r2SCAN run on AgBiO3 (C2/m) finished: E_form = -0.66 eV atom⁻¹
r2SCAN run on Co3Ir3Ru (P63/m) finished: E_form = 0.08 eV atom⁻¹
r2SCAN+rVV10 run on C7H14ClNO6 (P-1) finished: E_form = -0.54 eV atom⁻¹
r2SCAN run on AgMg5Sc4 (P4/mmm) finished: E_form = -0.07 eV atom⁻¹
r2SCAN run on Fe6Ge6Zr (Immm) finished: E_form = -0.19 eV atom⁻¹
r2SCAN+rVV10 run on AgBrCl2Sr (P21/m) finished: E_form = -1.81 eV atom⁻¹
r2SCAN run on C2InNNb4 (P-6m2) finished: E_form = -0.74 eV atom⁻¹
r2SCAN+U run on Cl5Li2U (Pmmn) finished: E_form = -2.13 eV atom⁻¹
r2SCAN+rVV10 run on Cl6NaPuTl2 (P21/c) finished: E_form = -1.92 eV atom⁻¹
r2SCAN run on Mg5Pt3 (C2/m) finished: E_form = -0.75 eV atom⁻¹
r2SCAN+rVV10 run on Ce2Rb3Te6U (C2/m) finished: E_form = -1.53 eV atom⁻¹
r2SCAN run on AlHf2Ti (Pmma) finished: E_form = -0.20 eV atom⁻¹
r2SCAN run on Ta2CoAl3 (P63/mmc) finished: E_form = -0.44 eV atom⁻¹
r2SCAN run on Mn3P2Ti (C2/m) finished: E_form = -0.64 eV atom⁻¹
r2SCAN run on Hf2MgNb (P4/mmm) finished: E_form = 0.09 eV atom⁻¹
r2SCAN run on CaPd6Ti (P4/mmm) finished: E_form = -0.60 eV atom⁻¹
r2SCAN run on SrTc2F11 (I4/mcm) finished: E_form = -2.78 eV atom⁻¹
r2SCAN run on S4SrTm2 (Pnma) finished: E_form = -2.47 eV atom⁻¹
r2SCAN run on IrNi2 (Pnma) finished: E_form = 0.03 eV atom⁻¹
r2SCAN run on H6IrKMg (P312) finished: E_form = -0.44 eV atom⁻¹
r2SCAN run on AuPSb2 (Cm) finished: E_form = 0.03 eV atom⁻¹
r2SCAN run on BaPd3In (Imma) finished: E_form = -0.59 eV atom⁻¹
r2SCAN run on AgGaZn (I4mm) finished: E_form = 0.04 eV atom⁻¹
r2SCAN run on CPu2S (R-3m) finished: E_form = -1.25 eV atom⁻¹